## IrTaSi (Pnma)
DFT-PBEsol results
ΔE$_f$: -0.86 eV/atom

## Ag$_2$C$_3$S$_3$ (P-1)
DFT-PBEsol results
ΔE$_f$: 0.11 eV/atom

## Pb$_2$CaTe$_3$ (I4/mmm)
DFT-HSE06 results
ΔE$_f$: -0.92 eV/atom

## Ti$_7$Rh (Fm-3m)
DFT-HSE06 results
remark: doubtful: it includes the strain energy of another functional's geometry
ΔE$_f$: -0.04 eV/atom

## Sn$_4$CaSrO$_{10}$ (P1)
WC results
remark: doubtful: it includes the strain energy of another functional's geometry
ΔE$_f$: -2.00 eV/atom

## NiCo$_2$Fe$_5$ (Cmm2)
DFT-r2SCAN results
remark: doubtful: it includes the strain energy of another functional's geometry
ΔE$_f$: -0.04 eV/atom

## Sr3Ca3Si10 (C2)
PET-OMat-S (machine-learned potential) results
ΔE$_f$: -0.34 eV/atom

## CaTiIrAl (P4/nmm)
LAK results
ΔE$_f$: -0.41 eV/atom

## TiSnSe$_3$Te (Cm)
rev-vdW-DF2 results
ΔE$_f$: -0.62 eV/atom

## Zn$_4$FeHf$_5$ (P4/mmm)
DFT-HSE06 results
remark: doubtful: it includes the strain energy of another functional's geometry
ΔE$_f$: -0.14 eV/atom

## TaAsP (P2/c)
TPSS results
remark: doubtful: it includes the strain energy of another functional's geometry
ΔE$_f$: -0.58 eV/atom

## Ge9Sn (I-4)
PET-OMAD-S (machine-learned potential) results
ΔE$_f$: 0.02 eV/atom

## ZnCdBa$_2$O$_2$S$_2$ (P3m1)
DFT (LDA) results
ΔE$_f$: -1.98 eV/atom

## LaCuO3 (Ama2)
TM results
remark: doubtful: the cell isn't fully relaxed
ΔE$_f$: -2.10 eV/atom

## HgKBr$_3$ (Pm-3m)
DFT-r2SCAN results
ΔE$_f$: -1.17 eV/atom
lab value: HgKBr3 (phase not stated): formation enthalpy -550.2 kJ/mol, or -1.1405 eV/atom

## Bi$_2$Sb$_2$STe$_5$ (P2/m)
PET-MAD-S 1.6+D3(BJ) (machine-learned potential) results
ΔE$_f$: -0.24 eV/atom

## KCaBi (P4/nmm)
optB88-vdW results
ΔE$_f$: -0.78 eV/atom

## Au$_4$HfSc$_5$ (P4/mmm)
DFT-r2SCAN results
ΔE$_f$: -0.69 eV/atom

## CrPt5P (P4/mmm), spins ferromagnetic
DFT-r2SCAN results
ΔE$_f$: -0.42 eV/atom

## VCsAs$_2$O$_7$ (C2)
DFT-r2SCAN results
ΔE$_f$: -1.78 eV/atom

## HfTe2 (P63mc)
r2SCAN+D3(BJ) results
ΔE$_f$: -0.98 eV/atom

## Zn$_6$Pb$_2$Se$_4$Te$_3$S (Fmm2)
PET-OMat-S (machine-learned potential) results
ΔE$_f$: -0.51 eV/atom

## MnSn$_2$Se$_3$S$_3$ (Cm)
DFT-PBEsol results
remark: doubtful: it includes the strain energy of another functional's geometry
ΔE$_f$: -0.38 eV/atom

## In$_2$Lu$_6$O (Fm-3m)
DFT-PBEsol results
ΔE$_f$: -0.88 eV/atom

## Bi$_2$Se$_2$Te (I4/mmm)
SevenNet-0 (machine-learned potential) results
remark: doubtful: it relaxed to a cell whose proportions differ from the given one's by over 8%
ΔE$_f$: -0.13 eV/atom
lab value: Bi2Se2Te (R-3m): formation enthalpy -128 kJ/mol

## MnRhCoAl (P-43m)
DFT-r2SCAN results
ΔE$_f$: -0.57 eV/atom

## ordered Ta$_{1.5}$Nb$_{0.5}$W (Cmmm)
BEEF-vdW results
remark: doubtful: it includes the strain energy of another functional's geometry
ΔE$_f$: -0.04 eV/atom

## Nb3MoCo2Cu2 (P4mm)
DFT (LDA) results
remark: doubtful: it includes the strain energy of another functional's geometry
ΔE$_f$: 0.11 eV/atom

## Ga$_6$AsSb$_5$ (R3)
DFT-PBEsol results
ΔE$_f$: -0.13 eV/atom

## Ti2S3Se (Pm)
PET-OMAD-S (machine-learned potential) results
remark: doubtful: it includes the strain energy of another functional's geometry
ΔE$_f$: -1.31 eV/atom

## ZrIrSi (P-62m)
DFT-PBEsol results
ΔE$_f$: -1.14 eV/atom

## AgSb$_2$Cl$_{12}$ (P-1)
r2SCAN+D3(BJ) results
ΔE$_f$: -0.80 eV/atom